DFT results

According to DFT (r2SCAN), interstitial H near the interface of Si3N4 on the polar faces of Al0.25Ga0.75N (2.0 Å into the Al0.25Ga0.75N from interface 2, the N face, (000-1), of Al0.25Ga0.75N against Si3N4, bonded to 1 N at charge +1, bonded to 3 Al at charge -1) (remark: one site in one model; the same calculation in HSE06 missed its lab check) has a U_eff (q = 0) of -2.38 eV.
According to HISS, interstitial molecular O$_2$ in amorphous In-Ga-Zn-O with In:Ga:Zn of 1:4:1 (mean over sites beside voids) (remark: a learned potential made the glass; not checked against measurements, and a related check on crystals missed) has an effective correlation energy U_eff of 0.23 eV.
According to hybrid DFT (HSE06), a near-interface O_i at the GaN(1$\bar{1}$00)/SiO$_2$ interface (0.7 Å into the amorphous SiO2 from interface 1, bonded to 2 Ga + 1 Si at charge +2, bonded to 1 Ga + 1 Si at charge -2) (remark: one site in one model; includes a wider rearrangement of the stack; the defect moves or rebonds away from this site; this method missed its lab check) has a U_eff (q = +1) of 0.04 eV and a U_eff (q = 0) of 2.09 eV.
According to DFT (r2SCAN), C on Si's site near the interface of nitrided SiO2 on the polar faces of 4H-SiC (6.4 Å into the 4H-SiC from interface 2, the C face, (000-1), of 4H-SiC against nitrided SiO2, at a site bonded to 4 C) (remark: one site in one model; the same calculation in HSE06 missed its lab check) has a U_eff (q = 0) of 3.93 eV.
At the TASK level, a Ga vacancy near the interface of HfO2 on GaAs(110) (5.0 Å into the GaAs from interface 2, the lower (110) face of GaAs against HfO2, at a site bonded to 4 As) (remark: one site in one model; the defect moves or rebonds away from this site; the same calculation in HSE06 missed its lab check) shows a U_eff (q = +2) of -0.56 eV and a U_eff (q = +1) of 1.41 eV.
At the hybrid DFT (HSE06) level, N on O's site in amorphous In-Ga-Zn oxide (In:Ga:Zn = 5:1:3) (mean over sites) (remark: a learned potential made the glass; not checked against measurements, and a related check on crystals missed; a single hole may be bound too weakly) shows an effective correlation energy U_eff of -0.03 eV.
According to hybrid DFT (HSE06), vacant P site near the interface of pseudomorphic In$_{0.5}$Ga$_{0.5}$P on GaAs(001) (3.5 Å into the In0.5Ga0.5P from interface 1, at a site bonded to 2 Ga + 2 In) (remark: one site in one model; this method missed its lab check) has a U_eff (q = 0) of 0.02 eV.
According to HISS, O vacancy close to the Ge(001)/HfO$_2$ interface (0.2 Å into the amorphous HfO2 from interface 2, the lower (001) face of Ge against HfO2, at a site bonded to 2 Ge + 1 Hf) (remark: one site in one model; includes a wider rearrangement of the stack; the carrier is trapped on other atoms nearby; the same calculation in HSE06 missed its lab check) has a U_eff (q = 0) of 2.78 eV.
At the HISS level, one N atom replacing one O atom in amorphous Ga-Zn oxide (Ga:Zn atomic ratio 5:1) (mean over sites) (remark: a learned potential made the glass; not checked against measurements, and a related check on crystals missed; a single hole may be bound too weakly) shows an effective correlation energy U_eff of 0.34 eV.
According to DFT (r2SCAN), the H interstitial near the interface between HfO$_2$/SiO$_2$ and Si$_{0.75}$Ge$_{0.25}$(001) strained to Si (0.0 Å into the Si0.75Ge0.25 from interface 1, the upper (001) face of Si0.75Ge0.25 against SiO2, bonded to 1 Ge + 1 Si at charge +1, bonded to 1 Si at charge -1) (remark: one site in one model; the same calculation in HSE06 missed its lab check) has a U_eff (q = 0) of 0.22 eV.
At the TASK level, H_i close to the Si(001)–Si$_2$N$_2$O boundary (0.5 Å into the Si from interface 1, bonded to 1 Si at charge +1, bonded to 1 Si at charge -1) (remark: one site in one model; includes a wider rearrangement of the stack; not converged with the cell's size; the same calculation in HSE06 missed its lab check) shows a U_eff (q = 0) of -0.56 eV.
According to TASK, an S vacancy near the interface of amorphous Al$_2$O$_3$ on one-layer MoS$_2$ (1.5 Å into the monolayer MoS2 from interface 1, at a site bonded to 3 Mo) (remark: one site in one model; a broken-symmetry spin state; the same calculation in HSE06 missed its lab check) has a U_eff (q = -1) of 0.61 eV.
At the TASK level, N_O near the a-SiO$_2$/a-InGaZnO$_4$ interface (0.8 Å into the amorphous InGaZnO4 from interface 1, at a site bonded to 1 Ga + 1 In + 1 Si) (remark: one site in one model; includes a wider rearrangement of the stack; not converged with the cell's size; an unsure charge correction; the same calculation in HSE06 missed its lab check) shows a U_eff (q = +4) of -1.61 eV and a U_eff (q = +3) of 1.31 eV.
According to DFT (r2SCAN), a Ga vacancy near the GaN(0001)/Al$_2$SiO$_5$ interface (1.5 Å into the GaN from interface 2, the N face, (000-1), of GaN against Al2SiO5, at a site bonded to 4 N) (remark: one site in one model; the defect moves or rebonds away from this site; includes a wider rearrangement of the stack; not converged with the cell's size; the same calculation in HSE06 missed its lab check) has a U_eff (q = +3) of 0.76 eV and a U_eff (q = +2) of 0.46 eV.
At the hybrid DFT (HSE06) level, a regular O atom (as a self-trapping site) near the interface of amorphous HfO2 on amorphous SiO2 (1.1 Å into the amorphous HfO2 from interface 1, at a site bonded to 2 Hf) (remark: one site in one model; this method missed its lab check) shows a U_eff (q = +1) of -0.45 eV.
At the DD-PBE0 level, O interstitial in amorphous Ga-Zn-O (Ga:Zn = 2:1) (at a site where it rests at charge 0 as a peroxide ion, with O bonded to Ga at 1.95 Å, Zn at 2.03 Å, Ga at 2.03 Å, and O bonded to Ga at 1.99 Å, Zn at 2.22 Å) (remark: a learned potential made the glass; not checked against measurements, and a related check on crystals missed; a single hole may be bound too weakly; one site in one model; includes a lasting rearrangement of the glass; a lower form of another sort isn't counted) shows an effective correlation energy U_eff of -1.34 eV.
At the HISS level, N_O near the a-HfO$_2$/a-InGaZn$_4$O$_7$ interface (6.5 Å into the amorphous InGaZn4O7 from interface 2, at a site bonded to 1 Ga + 1 In + 2 Zn) (remark: one site in one model; includes a wider rearrangement of the stack; not converged with the cell's size; the same calculation in HSE06 missed its lab check) shows a U_eff (q = +1) of -0.25 eV and a U_eff (q = 0) of -0.30 eV.
At the hybrid DFT (HSE06) level, oxygen vacancy (V_O) close to the interface between amorphous Al$_2$O$_3$ and amorphous SiO$_2$ (4.7 Å into the amorphous SiO2 from interface 1, at a site bonded to 2 Si) (remark: one site in one model; the carrier is trapped on other atoms nearby; its rebonding leaves an atom further out short of a bond; this method missed its lab check) shows a U_eff (q = +1) of -1.89 eV.
According to DFT (r2SCAN), a Ge vacancy near the interface of pseudomorphic Si on Si0.75Ge0.25(001) (7.5 Å into the Si0.75Ge0.25 from interface 1, at a site bonded to 2 Ge + 2 Si) (remark: one site in one model; a nearby site is lower; a lower state of another sort isn't counted; includes a wider rearrangement of the stack; the same calculation in HSE06 missed its lab check) has a U_eff (q = -1) of 0.24 eV.
At the hybrid DFT (HSE06) level, O_i near the SiO$_2$/Si-strained Si$_{0.5}$Ge$_{0.5}$(001) interface (0.9 Å into the Si0.5Ge0.5 from interface 2, bonded to 1 Ge + 1 Si at charge 0, bonded to 2 Si at charge -2) (remark: one site in one model; its rebonding leaves an atom further out short of a bond; its depth differs with its charge; this method missed its lab check) shows a U_eff (q = -1) of -0.78 eV.
At the HISS level, V_Si near the Al$_2$O$_3$/Si(001) interface (3.0 Å into the Si from interface 2, the lower (001) face of Si against Al2O3, at a site bonded to 4 Si) (remark: one site in one model; includes a wider rearrangement of the stack; not converged with the cell's size; an unsure charge correction; the same calculation in HSE06 missed its lab check) shows a U_eff (q = -3) of -0.17 eV.
At the DFT (r2SCAN) level, a V_In centre in the near-interface region of Al$_2$O$_3$ on cation-terminated In$_{0.5}$Ga$_{0.5}$As(001) (3.3 Å into the In0.5Ga0.5As from interface 2, the lower cation-terminated (001) face of In0.5Ga0.5As against Al2O3, at a site bonded to 4 As) (remark: one site in one model; the defect moves or rebonds away from this site; includes a wider rearrangement of the stack; the same calculation in HSE06 missed its lab check) shows a U_eff (q = +1) of 0.76 eV and a U_eff (q = 0) of -0.59 eV.
At the DFT (r2SCAN) level, an N vacancy near the interface of Si3N4 on GaN(1-100) (1.6 Å into the GaN from interface 2, at a site bonded to 4 Ga) (remark: one site in one model; a charge may be bound only by the small cell; the same calculation in HSE06 missed its lab check) shows a U_eff (q = -2) of 0.09 eV.
At the hybrid DFT (HSE06) level, interstitial molecular O$_2$ in amorphous In-Ga-Zn-O with In:Ga:Zn of 1:1:2 (at a site beside a void where it rests at charge 0 as a triplet O2 molecule, with O bonded to no metal, and O bonded to no metal) (remark: a learned potential made the glass; not checked against measurements, and a related check on crystals missed; one site in one model; includes a lasting rearrangement of the glass) shows an effective correlation energy U_eff of 0.15 eV.
At the HISS level, N vacancy close to the Si(111)/Si$_3$N$_4$ interface (3.2 Å into the amorphous Si3N4 from interface 1, at a site bonded to 3 Si) (remark: one site in one model; the same calculation in HSE06 missed its lab check) shows a U_eff (q = 0) of 0.76 eV.
At the HISS level, N_O near the a-HfO$_2$/a-InGa$_3$Zn$_2$O$_8$ interface (1.9 Å into the amorphous HfO2 from interface 1, at a site bonded to 3 Hf + 1 Zn) (remark: one site in one model; includes a wider rearrangement of the stack; the same calculation in HSE06 missed its lab check) shows a U_eff (q = +1) of 1.11 eV and a U_eff (q = 0) of -1.10 eV.
At the TASK level, interstitial H near the Al$_2$O$_3$/In-terminated InAs(001) interface (0.1 Å into the amorphous Al2O3 from interface 2, the lower cation-terminated (001) face of InAs against Al2O3, bonded to 1 O at charge +1, bonded to 1 O at charge -1) (remark: one site in one model; includes a wider rearrangement of the stack; the H stays a proton, with its electrons on the stack's own atoms; a charge may be bound only by the small cell; an unsure charge correction; the same calculation in HSE06 missed its lab check) shows a U_eff (q = 0) of -0.08 eV.
According to DFT (r2SCAN), a vacant As site near the interface of Al$_2$O$_3$ with As-terminated GaAs(001) (3.6 Å into the GaAs from interface 1, the upper As-terminated (001) face of GaAs against Al2O3, at a site bonded to 4 Ga) (remark: one site in one model; the defect moves or rebonds away from this site; not converged with the cell's size; the same calculation in HSE06 missed its lab check) has a U_eff (q = -1) of 0.64 eV and a U_eff (q = -2) of -0.14 eV.
At the TASK level, a Si vacancy near the interface of Si4O5N2 on Si(001) (1.0 Å into the Si from interface 1, at a site bonded to 1 O + 3 Si) (remark: one site in one model; a nearby site is lower; a lower state of another sort isn't counted; not converged with the cell's size; the same calculation in HSE06 missed its lab check) shows a U_eff (q = -1) of 0.10 eV.
At the HISS level, vacant Ga site near the interface of pseudomorphic Al$_{0.25}$Ga$_{0.75}$N on GaN(0001) (3.5 Å into the Al0.25Ga0.75N from interface 2, the N face, (000-1), of GaN against Al0.25Ga0.75N, at a site bonded to 4 N) (remark: one site in one model; the defect moves or rebonds away from this site; includes a wider rearrangement of the stack; the same calculation in HSE06 missed its lab check) shows a U_eff (q = +3) of 0.84 eV.
At the DFT (r2SCAN) level, O interstitial in amorphous In-Zn-O (In:Zn = 5:1) (at a site where it rests at charge 0 as a peroxide ion, with O bonded to Zn at 1.98 Å, Zn at 2.05 Å, In at 2.22 Å, and O bonded to Zn at 2.01 Å, In at 2.42 Å, In at 2.44 Å) (remark: a learned potential made the glass; not checked against measurements, and a related check on crystals missed; a single hole may be bound too weakly; one site in one model; includes a lasting rearrangement of the glass; a lower form of another sort isn't counted; the holes would rather be in the valence band) shows an effective correlation energy U_eff of -0.96 eV.
According to HISS, O interstitial in amorphous InGaZnO$_4$ (at a site where it rests at charge 0 as a peroxide ion, with O bonded to Ga at 1.88 Å, Zn at 2.07 Å, and O bonded to Zn at 2.00 Å, Zn at 2.22 Å) (remark: a learned potential made the glass; not checked against measurements, and a related check on crystals missed; a single hole may be bound too weakly; one site in one model; includes a lasting rearrangement of the glass; a lower form of another sort isn't counted) has an effective correlation energy U_eff of -0.80 eV.